Calculated properties

Formula, Case, Theory, Remark, Result
Al→Ni substitution (Al in place of Ni) at the Σ3 (112)[1-10] symmetric tilt GB in CsCl-structure NiAl, antisite coverage of 1 atom per 0.80 nm², RPBE, not checked against measurements, Rice-Wang change in the work of separation per antisite atom (negative if embrittling) (antisite atom at its most stable site on either fracture surface) -0.95 eV
hydroxylated m-ZrO2(-111) with 4.5 bridging OH/nm², "reaction C4H12NOSi* + H2 → C4H13NOSi + H* at a full inhibitor layer of bis(dimethylamino)dimethylsilane (bound by SiMe2(NMe2)2 + H* → SiC4H12N* + C2H7N; 2.3 per nm²), A = 1.33 nm² per cell", r2SCAN+rVV10, -, H-O distance at the transition state (a bond that the reaction forms) 1.24 Å; H-Zr distance at the transition state (a bond that the reaction forms) 2.05 Å; H-H distance at the transition state (a bond that the reaction breaks) 0.97 Å; lower bound on the transition state's imaginary frequency 515 cm-1
"Ru(0001), with a quarter layer of O in hcp hollows (2×2)", "C atom (bonded to 2 H and O, and to Ru of the surface) of intact adsorbed HCHO, coverage 0.99 per nm²", r2SCAN on r2SCAN+rVV10 geometries, -, "Bader charge of C (ground state) 0.30 e; Bader charge of C (with the core hole, counting its charge) -0.59 e; adsorbate's gain of Bader electrons with the core hole (which overstates the charge transfer) 0.79"
gaseous Mo(NtBu)2Br⁺, "singlet, cation of: bromobis(tert-butylimido)molybdenum", ωB97X-D3(BJ), -, Hirshfeld charge on the Mo atom 0.92 e; Hirshfeld charge on each tert-butylimido ligand 0.08 e; Hirshfeld charge on the Br atom -0.07 e
wurtzite AlN, "nitrogen interstitial complexed with a nitrogen interstitial (N_{i}–N_{i}), most favourable atomic arrangement for each defect charge", DFT (r2SCAN), not checked against measurements, transition level above valence band (+1/0) 1.90 eV; pressure coefficient of the transition level's height above the valence band (+1/0) -4 meV/GPa; pressure coefficient of the transition level's depth below the conduction band (+1/0) 46 meV/GPa
pristine α-quartz SiO2(0001) reconstructed to close the surface with siloxane bridges, "reaction H2S → SH* + H* (dissociative adsorption), in-plane supercell area of 1.44 nm²", RPBE//r2SCAN+rVV10, r2SCAN+rVV10 missed its lab check on barriers; may be largely strain; the products lie above the transition state; the saddle covers only part of the step; the saddle may be that of another motion, activation barrier (from the adsorbed state) 2.50 eV; transition-state energy (relative to the separated reactants) 2.57 eV
amorphous HfO2 with 6.7 OH/nm², "reaction O-H* + HfI4 → O-HfI3* + HI, 1.19 nm² supercell, gas pressure 10 Pa", transition-state theory on r2SCAN+rVV10, this method missed its lab check on sticking probabilities; one patch of a glass that a learned potential made; with estimated vibrations, "log10 of the net rate per site in s⁻¹, ignoring competing reactions (150 °C) 3.8; log10 of the net rate per site in s⁻¹, ignoring competing reactions (250 °C) 3.9; log10 of the net rate per site in s⁻¹, ignoring competing reactions (350 °C) 3.9; log10 of the net rate per site in s⁻¹, ignoring competing reactions (450 °C) 3.9"
gas-phase reaction BMe2Br → BMeBr + Me, -, a collision-limit estimate on ωB97M-V//PBE0-D3(BJ), not checked against measurements, log10 of an upper bound on the high-pressure rate constant in s⁻¹ (200 °C) -30.6; log10 of an upper bound on the high-pressure rate constant in s⁻¹ (300 °C) -22.0; log10 of an upper bound on the high-pressure rate constant in s⁻¹ (400 °C) -16.0